Simulation summary

At the r2SCAN meta-GGA level, a Hg atom occupying a Ga lattice site (site 2 of 3) in Ca₂Ir₃ZnGa₄ (space group P4̄m2) (1-in-16 replacement) shows an a-axis lattice constant of 4.099 Å, a unit-cell parameter c of 10.90 Å, a doped-site bond distance d_avg, averaged over the 4 nearest neighbours of 2.699 Å and a relative change in volume per atom of 0.851 %.

According to DFT (PBEsol), Be₄SiGe₃P₂Sb₂As₄ (space group P1) has a calculated E_g of 0.0 eV.

According to HSE06 hybrid DFT, a neutral C vacancy (next to 2 Hf and 4 Nb) in HfNb₃C₂N₂ (space group Cm) (32 atoms per supercell, pure elements as reference) (remark: doubtful: it includes the strain energy of another functional's geometry) has an E_form of 1.3 eV.

According to r2SCAN meta-GGA, the (0001) face of tysonite-type bismuth(III) fluoride (7.2 Å thick film) has a surface energy σ of 0.4 J/m2.

According to PET-OMat-S (machine-learned potential), Sc₂ZrNiCu₂Al₂Ga (space group Amm2) (remark: doubtful: it relaxed to a cell whose proportions differ from the given one's by over 8%) has a shear modulus (VRH average) of 45.11 GPa, an E_Hill of 118.4 GPa, a maximum zone-centre vibrational frequency of the computational cell of 311.4 cm⁻¹, a formation energy referenced to the Amm2 phases of Sc₂ZrNiCu₂Al₃ and Sc₂ZrNiCu₂Ga₃ of -3.037 meV/atom, a Voigt-Reuss-Hill Poisson ratio ν_VRH of 0.312 and a v_L (polycrystal) of 5.471 km/s.

At the PET-OMat-S (machine-learned potential) level, the (111) face of L12 zirconium trialuminide (space group Pm3̄m) (4.7 Å thick film) shows a surface energy σ of 1.2 J/m2.

According to r2SCAN meta-GGA, a Zn atom occupying a Pd lattice site (next to 8 Ni and 4 Pd) in PtPd₃Ni₄ (space group C2/m) (1-in-12 replacement) has a total spin moment per cell of 18.72 Bohr magnetons.

According to DD-r2SCANH, a neutral Br vacancy (site 4 of 6) in CsLi2YBr6 (space group P1) (30-atom cell) has a calculated largest spacing between adjacent energy levels near the Fermi level of 4.503 eV, a calculated gap between the highest occupied and lowest unoccupied levels of 2.823 eV, a total spin moment per cell of 1 Bohr magnetons and a largest local spin magnetic moment μ_spin of 0.306 Bohr magnetons.

According to r2SCAN meta-GGA, a neutral Se vacancy in Hf₅Se₄ (space group I4/m) (in the hafnium-rich limit, using a cell of 27 atoms) has an E_form of 1.8 eV.

At the HSE12s level, RuZn3 (space group I4/mmm) shows an electronic DOS in a window of about ±0.4 eV centered on the Fermi energy of 0.339 states/eV per atom.

According to r2SCAN meta-GGA, K₂VCl₃F (space group Immm) (remark: not the ground state) has a hole effective mass (harmonic mean over directions) of 2.369 mₑ and a largest local spin magnetic moment μ_spin of 2.375 Bohr magnetons.

According to DFT-LDA, RbKMg₆Cd₂P₆ (space group Fmm2) (remark: doubtful: it includes the strain energy of another functional's geometry) has a formation energy referenced to the Pmm2 phases of KMg₃CdP₃ and RbMg₃CdP₃ of 0.434 meV/atom.

At the DFT (PBEsol) level, a Cu atom occupying a Pd lattice site (site 3 of 7) in Fe₃Pd₁₃ (space group Amm2) (1-in-26 replacement) shows an electronic DOS in a window of about ±0.4 eV centered on the Fermi energy of 0.948 states/eV per atom, a spin polarization near the Fermi level of -35.20 % and a largest local spin magnetic moment μ_spin of 3.316 Bohr magnetons.

According to DFT-LDA, the (010) face of Sr₂CuGe₂ (space group C2/m) (8.7 Å thick film) (remark: doubtful: it includes the strain energy of another functional's geometry) has a surface energy σ of 0.9 J/m2.

At the PET-OMat-S+D3(BJ) (machine-learned potential) level, Be₃SeS₂ (space group C2/m) shows a formation energy of -0.9 eV per atom.

According to r2SCAN meta-GGA, the (010) face of NbW₂Mo₃ (space group Cmmm) (14.2 Å thick film) has an electronic DOS in a window of about ±0.2 eV centered on the Fermi energy of 0.979 states/eV per atom.